{"compound": "TaWTe4", "space_group": "Pmn21", "method": "DFT-PBE", "remark": "doubtful: it includes the strain energy of another functional's geometry", "formation enthalpy [eV/atom]": -0.2}
{"compound": "Zn2MgBe2O5", "space_group": "Cm", "method": "LAK", "remark": "doubtful: it includes the strain energy of another functional's geometry", "formation enthalpy [eV/atom]": -2.4}
{"compound": "Al2GaB3As6", "space_group": "Cm", "method": "rev-vdW-DF2", "remark": "doubtful: it includes the strain energy of another functional's geometry", "formation enthalpy [eV/atom]": 0.0}
{"compound": "PbCd3Cs4Br12", "space_group": "Im-3m", "method": "PET-OMat-S (machine-learned potential)", "formation enthalpy [eV/atom]": -1.4}
{"compound": "TiTaPN", "space_group": "I-4m2", "method": "PBE+rVV10L", "remark": "doubtful: it includes the strain energy of another functional's geometry", "formation enthalpy [eV/atom]": -0.8}
{"compound": "ordered Zn0.75Cd0.25S", "space_group": "P-43m", "method": "DFT-PBE", "formation enthalpy [eV/atom]": -0.8}
{"compound": "AlScGa4Y2N8", "space_group": "P3m1", "method": "PET-MAD-S 1.6 (machine-learned potential)", "formation enthalpy [eV/atom]": -1.1}
{"compound": "Al4Li9", "space_group": "P-1", "method": "DFT (LDA)", "remark": "doubtful: it includes the strain energy of another functional's geometry", "formation enthalpy [eV/atom]": -0.2}
{"compound": "NiMo2TiGe8", "space_group": "Pm", "method": "DFT-PBEsol", "formation enthalpy [eV/atom]": -0.2}
{"compound": "nickel(II) selenide (NiSe)", "space_group": "P4/nmm", "system": "nanosheet, 1-layer-thick film", "method": "PBE+D3(BJ)", "remark": "doubtful", "formation enthalpy [eV/atom]": 0.0}
{"compound": "SnZrS4", "space_group": "P2/m", "method": "PBE+D3(BJ)", "formation enthalpy [eV/atom]": -1.1}
{"compound": "CoAg", "space_group": "P-6m2", "method": "optB88-vdW", "remark": "doubtful: it includes the strain energy of another functional's geometry", "formation enthalpy [eV/atom]": 0.5}
{"compound": "Co2FeMnLa4Si4", "space_group": "I-42m", "method": "DFT (r2SCAN)", "remark": "doubtful: it includes the strain energy of another functional's geometry", "formation enthalpy [eV/atom]": -0.5}
{"compound": "B2 MnNi", "space_group": "Pm-3m", "method": "MACE-MPA-0 (machine-learned potential)", "formation enthalpy [eV/atom]": -0.1}
{"compound": "Co4HfZrSi4", "space_group": "Cmmm", "method": "DFT-PBEsol", "formation enthalpy [eV/atom]": -0.9}
{"compound": "Zr3Ru3VSi2", "space_group": "P-62m", "method": "DFT (r2SCAN)", "remark": "doubtful: it includes the strain energy of another functional's geometry", "formation enthalpy [eV/atom]": -0.8}
{"compound": "Zn3CdMg2O6", "space_group": "P31m", "method": "SevenNet-0 (machine-learned potential)", "formation enthalpy [eV/atom]": -1.8}
{"compound": "silicon dicarbide (SiC2)", "space_group": "P-3m1", "method": "DFT-PBEsol", "formation enthalpy [eV/atom]": 0.4}
{"compound": "tetragonal BaPbO3", "space_group": "I4/mcm", "method": "SevenNet-l3i5 (machine-learned potential)", "formation enthalpy [eV/atom]": -1.7}
{"compound": "Cd8Te3Se5", "space_group": "Cm", "method": "PET-MAD-S 1.6+D3(BJ) (machine-learned potential)", "formation enthalpy [eV/atom]": -0.7}
{"compound": "Ga6AlInP8", "space_group": "Pm", "method": "DFT (r2SCAN)", "remark": "doubtful: it includes the strain energy of another functional's geometry", "formation enthalpy [eV/atom]": -0.5}
{"compound": "In5N2As3", "space_group": "R3m", "method": "DFT (r2SCAN)", "remark": "doubtful: it includes the strain energy of another functional's geometry", "formation enthalpy [eV/atom]": 0.0}
{"compound": "K4Pb2P2BrCl", "space_group": "Immm", "method": "DFT-PBE", "formation enthalpy [eV/atom]": -0.6}
{"compound": "PbSrTl2I6", "space_group": "C2/m", "method": "DFT-PBEsol", "formation enthalpy [eV/atom]": -1.1}
{"compound": "TiWO4", "space_group": "Pmma", "method": "DFT-PBEsol", "formation enthalpy [eV/atom]": -2.5}
{"compound": "CdAg2", "space_group": "Immm", "method": "DFT-PBE", "formation enthalpy [eV/atom]": -0.1}
{"compound": "ordered InP0.5Sb0.5", "space_group": "P3m1", "method": "DFT-PBE", "formation enthalpy [eV/atom]": -0.1}
{"compound": "Cs2PbCdBr3Cl3", "space_group": "Pmmm", "method": "DFT-PBEsol", "formation enthalpy [eV/atom]": -1.5}
{"compound": "Mg4Pb2I11Br", "space_group": "Pm", "method": "TPSS", "remark": "doubtful: it includes the strain energy of another functional's geometry", "formation enthalpy [eV/atom]": -1.1}
{"compound": "α-stannous oxide", "system": "nanosheet, 1-layer-thick film", "method": "MACE-MPA-0 (machine-learned potential)", "remark": "doubtful: it includes the strain energy of another functional's geometry", "formation enthalpy [eV/atom]": -1.3}
{"compound": "SnPb3O4", "space_group": "Pm", "system": "nanosheet, 1-layer-thick film", "method": "SevenNet-l3i5+D3(BJ) (machine-learned potential)", "formation enthalpy [eV/atom]": -1.1}
{"compound": "ordered HgS0.8Se0.2", "space_group": "I-4m2", "method": "WC", "remark": "doubtful: it includes the strain energy of another functional's geometry", "formation enthalpy [eV/atom]": -0.3}